Computed values

compound; case; method; remark; O 1s binding energy (referenced to the vacuum level of the adsorbate-free surface, calibrated to one measured line) [eV]; oxygen 1s core-electron binding energy shift (ΔCEBE) from the same level in the substrate [eV]
HfO2(001) (monoclinic, hydroxylated, bridging OH at 7.6 nm⁻²); "surface O atom (bonded to 2 Hf, and to Si of the adsorbate; accepting an H bond from O; 0.1 Å below the adsorbate-free surface's top heavy atom) beside reacted SiMe3Cl (split into C3H9Si (on O) and Cl (on Hf)), coverage 0.95 per nm²"; PBEsol ΔSCF on r²SCAN+rVV10 geometries; "its lab check passed, but had no case like this; other products may be lower"; 536.26; 0.85
amorphous SiO2 with 4.1 OH per nm²; "surface O atom (bonded to Si, and to Hf of the adsorbate; 0.3 Å below the adsorbate-free surface's top heavy atom; one of 2 alike) beside the adsorbed product of the step O-H* + O-Hf(OH)3* → (O)2Hf(OH)2* + H2O (earlier: HfCl4 binds at O-H and loses Cl as HCl, then H2O replaces the grafted group's Cl with OH, releasing HCl (three times)), coverage 0.69 per nm²"; HSE06 ΔSCF on r²SCAN+rVV10 geometries; "its lab check passed, but had no case like this; one small patch, and a learned potential made the glass; the surface is metastable, as it has a lower form; the product may have lower forms"; 537.17; -1.00
hydroxyl-covered (0001) face of alpha-Al2O3 bearing 15.3 bridged OH groups per square nanometre; "O atom (in CH3O3S; bonded to S; accepting 2 H bonds from O; one of 2 alike) of the adsorbed product of the step OH* + MeSO3H → O3SMe* + H2O, coverage 0.73 per nm²"; HSE06 ΔSCF on r²SCAN+rVV10 geometries; "its lab check passed, but had no case like this; the product may have lower forms"; 536.22; 2.07